Calculated properties

According to DFT-PBEsol, tetragonal LaY<sub>3</sub>Ag<sub>2</sub> (space group P4/mmm, tetragonal) has a DOS near E<sub>F</sub> (about ±0.2 eV) of 1.155 states/eV per atom, a Hill-averaged shear modulus G<sub>H</sub> of 27.02 GPa, an E<sub>VRH</sub> of 68.80 GPa, a c<sub>11</sub> of 82.78 GPa, a c<sub>12</sub> of 37.70 GPa and a c<sub>13</sub> of 36.97 GPa.
At the HSE06+D3(BJ) level, hexagonal TiTe<sub>2</sub> (space group P6<sub>3</sub>mc, hexagonal) shows a DOS near E<sub>F</sub> (about ±0.2 eV) of 0.343 states/eV per atom.